Calculated properties

Formula & Symmetry & Functional & Computed band gap [eV] & observed \\
\hline
Ba4Cu2Si21 & Ama2 & r2SCAN & 0.00 & - \\
Cs4 O12 Pu3 Tl1 & C2/m & HSE06 & 2.09 & - \\
Li2 Pb1 S4 Si1 & I-42m & HSE06 & 3.05 & band gap = 2.51 eV (tetragonal) \\
H2 I1 Rb1 & Pmmn & HSE06 & 5.59 & - \\
Au1 Bi1 Pt1 & F-43m & r2SCAN & 0.00 & - \\
lanthanum disilicate & C2/m & HSE06 & 6.22 & - \\
Ba2 Pd5 Sb4 & Fmmm & r2SCAN+rVV10 & 0.00 & - \\
Cu1 La1 Pu1 S4 & P-1 & HSE06 & 1.20 & - \\
Ba7Ge(BO3)6 & R-3 & r2SCAN & 4.66 & - \\
RbCuICl6 & C2 & HSE06 & 2.75 & - \\
F8 Hg1 Na2 Rb1 & P-1 & HSE06 & 2.69 & - \\
At2 In1 Tl1 & R-3m & HSE06 & 1.48 & - \\